Simulation summary

r²SCAN run on pyrite-type SnN2, neutral H_i defect, 24-atom cell, Sn-rich growth conditions finished: energy of formation = 2.82 eV
PET-MAD-S 1.6 (machine-learned potential) run on Pb3SnSSe3 (R3m), neutral V_Pb defect (site 2 of 3), pure-element reservoirs, 32-atom supercell finished: energy of formation = 1.35 eV
SevenNet-0 (machine-learned potential) run on V8Co (I4/mmm), neutral Co_V defect (next to 1 Co and 13 V), 27-atom cell, Co-rich growth conditions finished: energy of formation = -0.54 eV
HSE06 run on Ba3Sr3Ca8 (P-1), neutral V_Ba defect (next to 2 Ba, 6 Ca and 4 Sr), pure-element reservoirs, 28-atom supercell (remark: doubtful: it includes the strain energy of another functional's geometry) finished: energy of formation = 0.98 eV